Computed values

BaYO4B in P-6m2, hexagonal was studied in hybrid DFT (HSE06), where its calculated VBM–CBM gap equals 5.68 eV.

Re4Ni3O12 in Im-3, cubic was studied in DFT (PBE), where its crystal density equals 9.16 g cm⁻³, its energy above the lowest-energy combination of other phases equals 223 meV atom⁻¹, its atomisation energy per atom equals 5.56 eV per atom and its density of states at the Fermi level equals 0.55 per eV per atom.

Within r²SCAN+rVV10, In3AgSb2Te2 in P-4m2, tetragonal (no spin) is found to have a V/N of 34.1 A^3/atom.

Within DFT (r2SCAN), Fe3CuSb2O8 in R-3m, rhombohedral is found to have a max. atomic moment of 3.89 μB, a μ_0M_s of 0.00 T and an energetic preference for ferromagnetism over the lowest-lying alternative ordering of -27.3 meV per magnetic atom.

Mg4OTe3 in P-43m, cubic was studied in DFT (PBE), where its magnetization M equals 0.00 Bohr magnetons per atom.

Within DFT (r2SCAN), TmLiF4 in P4/nbm, tetragonal is found to have a V/N of 11.2 A^3/atom.

Within DFT (PBE), CrHoN3 in C2/c, monoclinic (remark: 4f moments left out) is found to have a magnetization M of 0.00 Bohr magnetons per atom.

Within DFT (r2SCAN), ZrWC2 in Pnma is found to have a V/N of 11.8 A^3/atom.

Within hybrid DFT (HSE06), CrFe2CoO6 in R3, rhombohedral is found to have a calculated VBM–CBM gap of 2.74 eV.

Within r²SCAN+U, CrSr2O4 in Fd-3m, cubic is found to have a max. atomic moment of 1.57 μB, a μ_0M_s of 0.22 T and an energetic preference for ferromagnetism over the lowest-lying alternative ordering of 0.6 meV per magnetic atom.

Lu2O2Te in P-3m1, trigonal was studied in r²SCAN+rVV10, where its ΔE_f equals -3.13 eV per atom.

Within DFT (PBE), Mo2CaB6 in P6/mmm, hexagonal is found to have a bulk modulus B_0 of 233 GPa.

VIBr in Pca21 was studied in DFT (r2SCAN), where its magnetization M equals 1.00 Bohr magnetons per atom.

Within r²SCAN+D4, BiHgO2Br in C2/c is found to have a ΔE_f of -0.93 eV per atom.

MoBaO3 in C2/c, monoclinic was studied in r²SCAN+U, where its calculated VBM–CBM gap equals 1.04 eV.

Ba2AsI in R-3m, rhombohedral was studied in DFT (r2SCAN), where its calculated minimum direct band gap equals 1.51 eV.